Simulation summary

When the Pd-site vacancy at the Pd-terminated surface of the Fe2P-type Pd2Si(10-11) slab (bulk-truncated surface, most stable termination) is calculated with r2SCAN meta-GGA (remark: this method missed its lab check on pure metals' adatoms; a lower path may exist; the crystal distorts easily, so it may depend on the cell; the path runs obliquely to this direction), the migration barrier (along [010]) is 1.75 eV, the activation energy of diffusion, formation plus migration (along [010], stoichiometric crystal at 300 °C) is 2.04 eV, the migration barrier (across [010]) is 1.75 eV and the activation energy of diffusion, formation plus migration (across [010], stoichiometric crystal at 300 °C) is 2.04 eV.

When Ni diffusion by exchange with a vacancy in Hf1 N1 (Fm-3m, No. 225) (on the N sublattice, in a pair with one N vacancy) is calculated with r2SCAN meta-GGA (remark: not checked against measurements; activation energies built on it missed their lab check), the migration barrier (in all three dimensions) is 3.29 eV and the top of the highest hop in which the guest moves (above the lowest guest-vacancy pair) is 3.29 eV.

When Si vacancy in LuSi (Cmcm) is calculated with RPBE (remark: the same calculation in r2SCAN missed its lab check on diffusion in compounds; a lower path may exist), the migration barrier (along a) is 3.81 eV, the activation energy of diffusion, formation plus migration (along a, stoichiometric crystal at 300 °C) is 5.66 eV, the migration barrier (along b) is 3.93 eV and the activation energy of diffusion, formation plus migration (along b, stoichiometric crystal at 300 °C) is 5.78 eV.

When Ag migration by the vacancy mechanism in WSi2 (I4/mmm) (on W's site, paired with a vacancy of W) is calculated with optB86b-vdW on r²SCAN geometries (remark: not checked against measurements; an upper bound; activation energies built on it missed their lab check), the migration barrier (within the (001) plane) is 6.64 eV, the upper bound on the migration barrier (in all three dimensions) is 7.56 eV and the top of the highest hop in which the guest moves (above the lowest guest-vacancy pair) is 2.82 eV.

When migration of the Ar interstitial in m-ZrO2 (path: the lowest for long-range travel within one plane, charge 0) is calculated with DFT (PBEsol) (remark: not checked against measurements), the migration barrier is 2.30 eV, the migration volume (positive if pressure raises the barrier) is 9.0 Å³, the slope of the migration barrier with tensile biaxial strain in the (001) plane is -234 meV/% and the slope of the migration barrier with tensile strain under uniaxial stress along [100] is -61 meV/%.

We ran r2SCAN meta-GGA on Fe migration by the vacancy mechanism in TiN (Fm-3m) (on Ti's site, paired with a vacancy of Ti) (remark: not checked against measurements; activation energies built on it missed their lab check) and found that its migration barrier (in all three dimensions) is 3.16 eV and its top of the highest hop in which the guest moves (above the lowest guest-vacancy pair) is 1.51 eV.

When migration of the Ag interstitial in ferroelectric orthorhombic HfO2 (path: the lowest for long-range travel along one line, charge +1) is calculated with HSE06 hybrid DFT (remark: not checked against measurements), the migration barrier is 1.30 eV.

We ran r2SCAN meta-GGA on Ga migration by the vacancy mechanism in Al3Sc (Pm-3m) (on Al's site, paired with a vacancy of Al) (remark: not checked against measurements; activation energies built on it missed their lab check) and found that its migration barrier (in all three dimensions) is 1.13 eV and its top of the highest hop in which the guest moves (above the lowest guest-vacancy pair) is 0.88 eV.

We ran r2SCAN meta-GGA on Cu diffusion by exchange with a vacancy in Si2 Ta1 (P6222, No. 180) (on the Ta sublattice, in a pair with one Ta vacancy) (remark: not checked against measurements; an upper bound; activation energies built on it missed their lab check) and found that its migration barrier (in all three dimensions) is 5.43 eV and its top of the highest hop in which the guest moves (above the lowest guest-vacancy pair) is 1.84 eV.

We ran r2SCAN meta-GGA on diffusion of the Ti(Ge)-V(Ge) complex in rutile GeO2 (P42/mnm, No. 136) (path: the lowest for long-range travel along one line, charge -4) (remark: not checked against measurements) and found that its migration barrier is 3.54 eV.

We ran DFT (PBEsol) on diffusion of the Pd(Rh)-V(Rh) complex in fcc Rh (path: the lowest for long-range travel) and found that its migration barrier is 2.01 eV.

We ran HSE06 hybrid DFT on diffusion of the Ge(In)-V(In) complex in cubic InP (F-43m, No. 216) (path: the lowest for long-range travel, charge -2) and found that its migration barrier is 2.73 eV.

We ran RPBE on the Si adatom on Si/Ti-terminated C54 TiSi2(100) (ideal cut, with a the shortest axis and c the longest) (remark: the same calculation in r2SCAN missed its lab check on pure metals' adatoms; a lower path may exist; this ideal face wouldn't be stable in equilibrium; the path runs obliquely to this direction) and found that its migration barrier (along [0-11]) is 1.25 eV and its migration barrier (across [0-11]) is 1.25 eV.

We ran RPBE on Si–vacancy pair on the Ti sublattice in Si3 Ti5 (P63/mcm, No. 193) (remark: the same calculation in r2SCAN missed its lab check on diffusion in compounds; a lower path may exist; uses lower magnetic states in which it wasn't relaxed) and found that its migration barrier (in the basal plane) is 2.67 eV, its activation energy of diffusion, formation plus migration (in the basal plane, stoichiometric crystal at 300 °C) is 8.34 eV, its migration barrier counted from the lowest metastable state on its path (in the basal plane) is 2.57 eV, its migration barrier (along c) is 1.63 eV and its activation energy of diffusion, formation plus migration (along c, stoichiometric crystal at 300 °C) is 7.30 eV.

When diffusion of the interstitial C along the Σ5 (210)[001] symmetric tilt grain boundary in CsCl-type NiAl is calculated with RPBE (remark: not checked against measurements), the migration barrier (along [001]) is 0.95 eV, the migration barrier (along [1-20]) is 0.95 eV, the migration barrier in the easiest direction minus the bulk's is 0.54 eV and the migration barrier in the easiest direction minus the bulk's, plus the segregation energy is -1.03 eV.

When diffusion of the Mo(Nb)-V(Nb) complex in bcc Nb (path: the lowest for long-range travel) is calculated with DFT (PBEsol) (remark: an unconfirmed saddle), the migration barrier is 1.13 eV.

When diffusion of the B(Si)-V(Si) complex in 4H-SiC (P63mc, No. 186) (path: the lowest for long-range travel within one plane, charge 0) is calculated with HSE06 hybrid DFT (remark: not checked against measurements), the migration barrier is 7.19 eV.

We ran RPBE on Al–vacancy pair on the Au sublattice in Al2 Au1 (Fm-3m, No. 225) (remark: the same calculation in r2SCAN missed its lab check on diffusion in compounds) and found that its migration barrier is 1.17 eV and its activation energy of diffusion, formation plus migration (stoichiometric crystal at 300 °C) is 4.11 eV.

We ran PBEsol on r²SCAN geometries on Fe diffusion by exchange with a vacancy in Al2 Cu1 (I4/mcm, No. 140) (on the Al sublattice, in a pair with one Al vacancy) (remark: not checked against measurements; an upper bound; a lower path may be missing; activation energies built on it missed their lab check) and found that its migration barrier (within the (110) plane) is 0.85 eV, its upper bound on the migration barrier (in all three dimensions) is 1.12 eV and its top of the highest hop in which the guest moves (above the lowest guest-vacancy pair) is 0.81 eV.

When migration of the O interstitial in rocksalt TaC (path: the lowest for long-range travel) is calculated with RPBE (remark: not checked against measurements), the migration barrier is 0.88 eV, the migration volume (positive if pressure raises the barrier) is -0.7 Å³, the slope of the migration barrier with tensile biaxial strain in the (001) plane is 22 meV/% and the slope of the migration barrier with tensile strain under uniaxial stress along [100] is 9 meV/%.

We ran RPBE on the Zr vacancy on Si/Zr-terminated CrB-type ZrSi(001) (ideal cut) (remark: the same calculation in r2SCAN missed its lab check on pure metals' adatoms; uses lower magnetic states in which it wasn't relaxed; this ideal face wouldn't be stable in equilibrium) and found that its migration barrier (along [100]) is 2.21 eV and its activation energy of diffusion, formation plus migration (along [100], stoichiometric crystal at 300 °C) is 2.77 eV.

When diffusion of the interstitial O in bulk CsCl-type RhAl is calculated with r2SCAN meta-GGA (remark: not checked against measurements), the migration barrier is 0.45 eV.

When migration of the Ru interstitial in C1 Mo2 (Pbcn, No. 60) (lattice constants a < c < b) is calculated with r2SCAN meta-GGA (remark: not checked against measurements; a lower, disordered structure isn't counted), the migration barrier (along [001]) is 0.73 eV, the migration barrier (in all three dimensions) is 1.32 eV and the solution energy at the highest saddle (against bulk Ru) is 6.03 eV.

We ran r2SCAN meta-GGA on an adsorbed Zr atom on Al/Zr-terminated ZrAl(001) (CrB type) (unreconstructed surface) (remark: this method missed its lab check on pure metals' adatoms; its lowest form is Zr on Al's site plus Al adatom; may include the magnetism of the slab's underside; uses lower magnetic states in which it wasn't relaxed; this ideal face wouldn't be stable in equilibrium) and found that its migration barrier (along [100]) is 1.85 eV and its saddle-point energy relative to the unreconstructed defect (along [100]) is 0.85 eV.

When V_Ru-V_Si divacancy in Ru1 Si1 (Pm-3m, No. 221) is calculated with r2SCAN meta-GGA (remark: this method missed its lab check on diffusion in compounds), the migration barrier is 2.60 eV, the activation energy of diffusion, formation plus migration (stoichiometric crystal at 300 °C) is 3.82 eV and the migration barrier counted from the lowest metastable state on its path is 2.56 eV.

We ran RPBE on r²SCAN geometries on Ti migration by the vacancy mechanism in RuTi (Pm-3m) (self-diffusion) (remark: not checked against measurements; activation energies built on it missed their lab check) and found that its migration barrier (in all three dimensions) is 2.44 eV.

We ran optB86b-vdW on r²SCAN geometries on migration of the Pd interstitial in Ni1 Si1 (Pnma, No. 62) (short axis b, intermediate axis a, long axis c) (remark: not checked against measurements) and found that its migration barrier (along [010]) is 2.49 eV, its migration barrier (within the (100) plane) is 2.59 eV, its migration barrier (in all three dimensions) is 2.67 eV, its solution energy at the highest saddle (against bulk Pd) is 3.23 eV, its energy of the true interstitial above the lowest form, where it takes a host atom's site is 1.57 eV and its migration barrier as a true interstitial, never resting on a host atom's site is 1.51 eV.

We ran RPBE on r²SCAN geometries on Co diffusion by exchange with a vacancy in C1 Mo1 (P-6m2, No. 187) (on the C sublattice, in a pair with one C vacancy) (remark: not checked against measurements; activation energies built on it missed their lab check) and found that its migration barrier (along [110]) is 2.25 eV, its upper bound on the migration barrier (within the (001) plane) is 2.34 eV, its upper bound on the migration barrier (in all three dimensions) is 3.71 eV and its top of the highest hop in which the guest moves (above the lowest guest-vacancy pair) is 2.25 eV.

We ran DFT (PBEsol) on the Si vacancy in Ni3 Si1 (Pm-3m, No. 221) (remark: the same calculation in r2SCAN missed its lab check on diffusion in compounds; uses lower magnetic states in which it wasn't relaxed) and found that its migration barrier is 2.36 eV and its activation energy of diffusion, formation plus migration (stoichiometric crystal at 300 °C) is 4.65 eV.

When Mo migration by the interstitial mechanism in Ta2N (P-31m) is calculated with RPBE on r²SCAN geometries (remark: not checked against measurements; a lower, disordered structure isn't counted), the migration barrier (within the (001) plane) is 0.73 eV, the migration barrier (in all three dimensions) is 0.87 eV and the solution energy at the highest saddle (against bulk Mo) is 8.81 eV.

When migration of the Al interstitial in N1 Nb1 (P-6m2, No. 187) is calculated with RPBE on r²SCAN geometries (remark: not checked against measurements), the migration barrier (within the (001) plane) is 2.70 eV, the upper bound on the migration barrier (in all three dimensions) is 3.67 eV and the solution energy at the highest saddle (against bulk Al) is 10.23 eV.

We ran HSE06 on r²SCAN geometries on Co diffusion by exchange with a vacancy in N1 Zr1 (Fm-3m, No. 225) (on the Zr sublattice, in a pair with one Zr vacancy) (remark: not checked against measurements; a hybrid on so coarse a k-mesh is unreliable in a metal; activation energies built on it missed their lab check) and found that its migration barrier (in all three dimensions) is 3.23 eV.